* Pd2Co2Ni2Si2Ge (Pm, monoclinic): r2SCAN meta-GGA conventional unit cell angle β 118.0 °, mean Ge–neighbor distance (9 nearest neighbors) 2.515 Å, mean Si–neighbor distance (9 nearest neighbors) 2.381 Å